Crystal  Symmetry  Theory  Energy separation between the two highest valence bands [eV]
monoclinic O7Si2SrZr  P21/c  r2SCAN meta-GGA  0.00
monoclinic In2O6W  P2/c  r2SCAN meta-GGA  0.00
hexagonal OPoSrZn  P63mc  r2SCAN meta-GGA  0.00
monoclinic AcIO2Pb  P21/m  r2SCAN+rVV10  0.32
trigonal F6GaGeIn  P3m1  r2SCAN+rVV10  1.65
orthorhombic Cs2O4TaTl  Imm2  r2SCAN meta-GGA  0.49
cubic AuPbSc  F-43m  r2SCAN meta-GGA  0.00
orthorhombic AsCa2MgSb  Cmc21  r2SCAN+rVV10  0.01
orthorhombic GaMgO4Sc  Imma  r2SCAN meta-GGA  0.01
tetragonal Co4LiSb4V3  I-42m  r2SCAN meta-GGA  0.00
monoclinic CaK2O6P2  C2/m  r2SCAN meta-GGA  0.58
FrB3H8  Cmcm  r2SCAN+rVV10  0.00
monoclinic AgSSeY  P21  r2SCAN meta-GGA  0.47
rhombohedral AlBiO3  R-3c  r2SCAN meta-GGA  0.18
hexagonal CuLiP2Sr2  P-6m2  r2SCAN meta-GGA  0.00
RbAcPtO3  C2/m  r2SCAN meta-GGA  0.35
C26H26F2O2Ti  C2  r2SCAN+rVV10  0.04
tetragonal AtCaH  P4/nmm  r2SCAN+rVV10  0.12
rhombohedral ordered Ba0.8Ca0.2Cl2  R-3m  r2SCAN+rVV10  0.10
monoclinic ordered KNaPS3  C2/m  r2SCAN+rVV10  0.22
rhombohedral Ba3O9Tl4  R3  r2SCAN meta-GGA  0.00
triclinic Ca2O7V2  P-1  r2SCAN meta-GGA  0.07
rhombohedral Ag3K3P2  R-3m  r2SCAN+rVV10  0.00
Cs3Bi  Fm-3m  r2SCAN+rVV10  0.00
orthorhombic CK3MgO7P  Pmmn  r2SCAN meta-GGA  0.00
C12H12ClN3O5  P-1  r2SCAN+rVV10  0.10
monoclinic Pb2S8Sn3  C2/m  r2SCAN+rVV10  0.44
triclinic O9W2Y2  P-1  r2SCAN meta-GGA  0.13
rhombohedral K3Pm3S8Zr  R-3m  r2SCAN+rVV10  0.00
TaF5  C2/c  r2SCAN+rVV10  0.00
NaAlW2O8  C2/c  r2SCAN meta-GGA  0.00
Na3Ca3ReO8  R-3m  r2SCAN meta-GGA  0.00